When AlNb5Ta2 [I4/mmm] is calculated with r2SCAN, the interband ε2 at 0.5 eV is 100, the interband ε2 at 0.75 eV is 72, the interband ε2 at 1 eV is 60, the interband ε2 at 1.25 eV is 49, the interband ε2 at 1.5 eV is 38 and the interband ε2 at 2 eV is 19.
When CrInSeF2 [P4/mmm] is calculated with r2SCAN, the interband ε2 at 3 eV is 2.9 and the interband ε2 at 5 eV is 2.3.